Calculated properties

Compound; Space group; Case; Method; Result
(11-20)-oriented Ir3Pt surface; R-3m; 8.2 Å film; DFT-LDA; density of electronic states g(E) within roughly 0.2 eV on either side of the Fermi level 1.267 states/eV per atom
(101)-oriented TaNb2W3 surface; P4/mmm; 12.2 Å film; HSE03; density of electronic states g(E) within roughly 0.2 eV on either side of the Fermi level 0.779 states/eV per atom
(10-10)-oriented Mg7In2 surface; P-31m; 9.5 Å film; GAM; density of electronic states g(E) within roughly 0.2 eV on either side of the Fermi level 0.480 states/eV per atom
Nb3MoRu; Cmcm; -; r²SCAN; density of electronic states g(E) within roughly 0.2 eV on either side of the Fermi level 0.409 states/eV per atom
(10-10)-oriented CaPt2 surface; P63/mmc; 9.3 Å film; r2SCAN+SOC; density of electronic states g(E) within roughly 0.2 eV on either side of the Fermi level 0.723 states/eV per atom
Y3Si; -; (010)-cut slab, about 14 Å thick, with Lu for the outermost Y; r²SCAN; density of electronic states g(E) within roughly 0.2 eV on either side of the Fermi level 1.054 states/eV per atom
MnFe4Ni5; P4/m; -; HSE; "density of electronic states g(E) within roughly 0.2 eV on either side of the Fermi level 0.368 states/eV per atom; spin polarisation in the vicinity of the Fermi level -49.64 %; max. atomic spin moment ms 3.919 Bohr magnetons"
(11-20)-oriented RuRhCoAl surface; P3m1; 8.2 Å film; DFT-LDA; "density of electronic states g(E) within roughly 0.2 eV on either side of the Fermi level 1.368 states/eV per atom; spin polarisation in the vicinity of the Fermi level -23.86 %; max. atomic spin moment ms 1.732 Bohr magnetons"
TiPdGe; P63mc; (11-20) surface, 6.3 Å film; DFT-LDA; density of electronic states g(E) within roughly 0.2 eV on either side of the Fermi level 0.981 states/eV per atom
(001)-oriented Ti3Ni2Si4 surface; C2/m; 20.4 Å film; v2-sregTM; density of electronic states g(E) within roughly 0.2 eV on either side of the Fermi level 0.527 states/eV per atom
NiAg2Zn5; I4/mmm; -; GAM; density of electronic states g(E) within roughly 0.2 eV on either side of the Fermi level 0.286 states/eV per atom
(100)-oriented SrLaGe4 surface; I-4m2; 11.2 Å film; GGA-PBEsol; density of electronic states g(E) within roughly 0.2 eV on either side of the Fermi level 0.475 states/eV per atom